When chalcopyrite CuBSe2 is calculated with r2SCAN+rVV10, the shear modulus is 55 GPa and the Young's modulus is 139 GPa.